gas-phase ion-pair formation e⁻ + Mo(NtBu)2(NMe2)2 → Mo(NtBu)2(NMe2)⁺ + NMe2⁻ + e⁻; B2GP-PLYP-D3(BJ)//ωB97X-D3(BJ) (remark: not checked against measurements); thermochemical threshold energy at 0 K 8.93 eV
gas-phase electron-impact dissociative ionization e + GeF(NH2) → Ge(NH2)⁺ + F + 2e; ωB97M-V//ωB97X-D3(BJ) (remark: not checked against measurements); thermochemical threshold energy at 0 K 12.27 eV
gas-phase dissociative electron attachment e⁻ + GaH2Me → GaH2⁻ + CH3; PBE0-D3(BJ)//ωB97X-D3(BJ) (remark: not checked against measurements); thermochemical threshold energy at 0 K 2.01 eV
gas-phase dissociative ionization e⁻ + SiMe2(OEt) → SiMe(OEt) + CH3⁺ + 2 e⁻; ωB97M-V//ωB97X-D3(BJ) (remark: not checked against measurements); thermochemical threshold energy at 0 K 11.81 eV
gas-phase DEA channel Ru(C4H6)(CO)2 + e⁻ → Ru(C4H6)(CO)⁻ + CO, ligand: butadiene; r2SCAN-D4//ωB97X-D3(BJ) (remark: not checked against measurements); thermochemical threshold energy at 0 K 1.16 eV
electron-impact cracking of AuCl(CO) gas to AuCl⁺ + CO + 2e⁻; B2GP-PLYP-D3(BJ)//ωB97X-D3(BJ) (remark: not checked against measurements); thermochemical threshold energy at 0 K 12.81 eV
gas-phase dissociative electron attachment e⁻ + CuCp → Cu + Cp⁻; ωB97M-V//ωB97X-D3(BJ) (remark: not checked against measurements); thermochemical threshold energy at 0 K 0.60 eV
the gas-phase dissociative electron attachment e⁻ + AcOH → OAc⁻ + H, parent molecule: acetic acid; r2SCAN-D4//ωB97X-D3(BJ) (remark: not checked against measurements); thermochemical threshold energy at 0 K 1.37 eV
the gas-phase dissociative ionization e⁻ + SiF3(NH3) → SiF3 + NH3⁺ + 2 e⁻; PBE0-D3(BJ)//ωB97X-D3(BJ) (remark: not checked against measurements); thermochemical threshold energy at 0 K 10.51 eV
gas-phase DEA channel MnI(CO)2 + e⁻ → MnI(CO)⁻ + CO; PBE0-D3(BJ)//ωB97X-D3(BJ) (remark: not checked against measurements); thermochemical threshold energy at 0 K -0.60 eV
gas-phase dissociative electron attachment e⁻ + HfCpH → HfCp⁻ + H; r2SCAN-D4//ωB97X-D3(BJ) (remark: not checked against measurements; a ground state's spin is unsure; a structure keeps a stray imaginary mode); thermochemical threshold energy at 0 K 2.56 eV
gas-phase dissociative electron attachment e⁻ + CoCp(CNMe) → CoCp⁻ + CNMe, CNMe: methyl isocyanide; ωB97M-V//ωB97X-D3(BJ) (remark: not checked against measurements; a structure keeps a stray imaginary mode); thermochemical threshold energy at 0 K 1.18 eV
the gas-phase dissociative ionization e⁻ + ZnCl2(NH3) → ZnCl(NH3) + Cl⁺ + 2 e⁻; r2SCAN-D4//ωB97X-D3(BJ) (remark: not checked against measurements); thermochemical threshold energy at 0 K 17.64 eV
gas-phase ion-pair formation e⁻ + MoCpH(CO)3 → MoCpH(CO)2⁻ + CO⁺ + e⁻; B2GP-PLYP-D3(BJ)//ωB97X-D3(BJ) (remark: not checked against measurements); thermochemical threshold energy at 0 K 14.44 eV
electron-impact fragmentation of (CF3)2C=CH2 gas into the cation CF3C(CF2)CH2⁺ and the atomic anion F⁻, parent molecule: hexafluoroisobutene; ωB97M-V//ωB97X-D3(BJ) (remark: not checked against measurements); thermochemical threshold energy at 0 K 9.61 eV
gas-phase dissociative ionization e⁻ + SiMe2(OSiMe3)2 → (CH3)2SiOSi(CH3)2OSi(CH3)3⁺ + CH3 + 2 e⁻, parent molecule: octamethyltrisiloxane; r2SCAN-D4//ωB97X-D3(BJ) (remark: not checked against measurements); thermochemical threshold energy at 0 K 9.33 eV
gas-phase ion-pair formation e⁻ + WCp(CO)2(NO) → W(CO)2(NO)⁺ + Cp⁻ + e⁻; PBE0-D3(BJ)//ωB97X-D3(BJ) (remark: not checked against measurements); thermochemical threshold energy at 0 K 10.87 eV
the gas-phase ion-pair formation e⁻ + CoH(chd) → CoH⁻ + chd⁺ + e⁻, chd: 1,3-cyclohexadiene; B2GP-PLYP-D3(BJ)//ωB97X-D3(BJ) (remark: not checked against measurements; spin-contaminated; a ground state's spin is unsure); thermochemical threshold energy at 0 K 9.13 eV
reaction CF3CH2I(g) + e⁻ → CF3CH2⁺(g, rearranged) + I⁻(g) + e⁻, parent molecule: 1,1,1-trifluoro-2-iodoethane; B2GP-PLYP-D3(BJ)//ωB97X-D3(BJ) (remark: not checked against measurements); thermochemical threshold energy at 0 K 8.32 eV
the gas-phase ion-pair formation e⁻ + MnS2 → MnS⁺ + S⁻ + e⁻; ωB97M-V//ωB97X-D3(BJ) (remark: not checked against measurements; spin-contaminated); thermochemical threshold energy at 0 K 8.82 eV
the gas-phase ion-pair formation e⁻ + WO2H2 → WO2H⁺ + H⁻ + e⁻; PBE0-D3(BJ)//ωB97X-D3(BJ) (remark: not checked against measurements); thermochemical threshold energy at 0 K 11.78 eV
the gas-phase dissociative electron attachment e⁻ + Ge(OAc)2 → Ge(OAc) + OAc⁻; B2GP-PLYP-D3(BJ)//ωB97X-D3(BJ) (remark: not checked against measurements); thermochemical threshold energy at 0 K 1.00 eV
Si(OH)⁻ + Cl dissociation channel of electron attachment to an isolated SiCl(OH) molecule; ωB97M-V//ωB97X-D3(BJ) (remark: not checked against measurements); thermochemical threshold energy at 0 K 4.43 eV
gas-phase ion-pair formation e⁻ + AcOnBu → CH3CH2CH2CHOC(O)CH3⁺ + H⁻ + e⁻, parent molecule: butyl acetate; B2GP-PLYP-D3(BJ)//ωB97X-D3(BJ) (remark: not checked against measurements); thermochemical threshold energy at 0 K 10.00 eV